Compound & Case & Method & Remark & Thermochemical threshold E$_{th}$(0 K) [eV] \\
\hline
the gas-phase dissociative electron attachment e⁻ + Ni(OH)(dmamp) → Ni(dmamp) + OH⁻ & dmamp: 1-dimethylamino-2-methyl-2-propoxo & ωB97M-V//ωB97X-D3(BJ) & not checked against measurements & 2.44 \\
gas-phase dissociative ionization e⁻ + SbH2(OtBu) → SbH(OtBu)⁺ + H + 2 e⁻ & - & r²SCAN-D4//ωB97X-D3(BJ) & not checked against measurements & 10.06 \\
gas-phase ion-pair formation e⁻ + YCl2(OtBu) → YCl(OtBu)⁺ + Cl⁻ + e⁻ & - & ωB97M-V//ωB97X-D3(BJ) & not checked against measurements & 7.60 \\
gas-phase dissociative electron attachment e⁻ + RhCp(C2H4) → Rh(C2H4) + Cp⁻ & - & CCSD(T)//ωB97X-D3(BJ) & not checked against measurements; some of this molecule's thresholds have a large triples correction & 1.72 \\
gas-phase dissociative ionization e⁻ + Si(OMe)3(acac) → Si(OMe)2(acac) + OCH3⁺ (rearranged) + 2 e⁻ & acac: acetylacetonato & r²SCAN-D4//ωB97X-D3(BJ) & not checked against measurements & 10.21 \\
gas-phase ion-pair formation e⁻ + Cu(nacnac)(C2H4) → Cu(C2H4)⁻ (as loosely held pieces) + nacnac⁺ (rearranged) + e⁻ & nacnac: N,N'-dimethyl-2,4-pentanediiminato & B2GP-PLYP-D3(BJ)//ωB97X-D3(BJ) & not checked against measurements & 8.41 \\
gas-phase dissociative ionization e⁻ + IrCp(CO)(thf) → IrCp(CO)⁺ + THF + 2 e⁻ & thf: tetrahydrofuran & PBE0-D3(BJ)//ωB97X-D3(BJ) & not checked against measurements & 8.02 \\
gas-phase dissociative ionization e⁻ + LaCl2(OSiMe3) → LaCl2 + OSiMe3⁺ (rearranged) + 2 e⁻ & - & PBE0-D3(BJ)//ωB97X-D3(BJ) & not checked against measurements & 11.60 \\
gas-phase dissociative electron attachment e⁻ + Hf(NiPr2)(OMe)3 → Hf(NiPr2)(OMe)2⁻ + OCH3 & - & B2GP-PLYP-D3(BJ)//ωB97X-D3(BJ) & not checked against measurements & 4.95 \\
the gas-phase dissociative ionization e⁻ + Hf(SiCl3)(NMe2)3 → Hf(SiCl3)(NMe2)2 + NMe2⁺ (rearranged) + 2 e⁻ & - & ωB97M-V//ωB97X-D3(BJ) & not checked against measurements & 10.29 \\
the gas-phase dissociative ionization e⁻ + SiPhF3 → SiF3⁺ + Ph + 2 e⁻ & - & CCSD(T)//ωB97X-D3(BJ) & not checked against measurements & 13.82 \\
gas-phase dissociative electron attachment e⁻ + La(NH2)(OiPr)2 → La(NH2)(OiPr)⁻ + OiPr & - & PBE0-D3(BJ)//ωB97X-D3(BJ) & not checked against measurements & 3.99 \\
the gas-phase ion-pair formation e⁻ + Pt(CO)3(NMe3) → Pt(CO)3⁻ + NMe3⁺ + e⁻ & - & r²SCAN-D4//ωB97X-D3(BJ) & not checked against measurements & 6.36 \\
the gas-phase dissociative electron attachment e⁻ + Mo(C4H6)(CO)2 → Mo(C4H6)(CO)⁻ + CO & ligand: butadiene & CCSD(T)//ωB97X-D3(BJ) & not checked against measurements; a ground state's spin is unsure & 0.90 \\
gas-phase dissociative ionization e⁻ + CuCl(NMe3) → CuCl + NMe3⁺ + 2 e⁻ & - & CCSD(T)//ωB97X-D3(BJ) & not checked against measurements & 10.02 \\
gas-phase DEA channel Pt(O$_2$CH)$_2$ + e⁻ → Pt(O$_2$CH)⁻ (rearranged) + O$_2$CH & - & CCSD(T)//ωB97X-D3(BJ) & not checked against measurements & 2.50 \\